Computed values

r2SCAN+rVV10 predicts that the band of the Mo-Cl stretch of Cl bonded to Mo (mixed with the skeletal bend at Mo bonded to three Cl and two O; one mode per cell) at the reacting site after the step O-MoCl4* + H2O → O-MoCl3(OH)* + HCl (earlier: MoCl5 binds at O-H and loses Cl as HCl) on α-cristobalite SiO2(101) surface with 4.9 single silanol groups per nm² (cell covering 1.6 square nanometres) (remark: the product may have lower forms; less sure, as it couples to atoms that were held) has a contribution of the assigned motion to the band of 63 %.
r2SCAN+rVV10 predicts that the band of the bend of SiH bonded to Si (mixed with the bend of SiH bonded to three Si; one mode per cell) at the reacting site after the step SiH3* → SiH* + H2(g) (at two bonded surface atoms (Si-SiH3 and Si-H)) on Si(110) slab with H atoms on the remaining surface sites (cell covering 1.3 square nanometres) (remark: the product may have lower forms) has a contribution of the assigned motion to the band of 56 %.
r2SCAN+rVV10 predicts that the band of the rock of NH2 bonded to Al (mixed with the Al-N stretch of NH2 bonded to Al; motion of the slab's own bonds; 4 modes per cell) at the reacting site before the step N-H* + Hf(NEtMe)4 → N-Hf(NEtMe)3* + HNEtMe on AlN(10-10), with one NH2 on each top Al and one H on each top N (0.9 nm² cell) (remark: less sure, as it couples to atoms that were held) has a contribution of the assigned motion to the band of 54 %.
r2SCAN+rVV10 gives the band of the rock of NH2 bonded to Si (mixed with the Si-N stretch of NH2 bonded to Si; motion of the slab's own bonds; the higher in wavenumber of 2 such; 6 modes per cell) at the reacting site after the step N-MoF5* + NH3 → N-MoF4(NH2)* + HF (earlier: MoF6 binds at N-H and loses F as HF; one surface proton had also moved) on β-Si3N4(0001) surface terminated with 6.0 NH2 and 6.0 NH per nm² (cell covering 1.5 square nanometres) (remark: the product may have lower forms; less sure, as it couples to atoms that were held) a contribution of the assigned motion to the band of 73 %.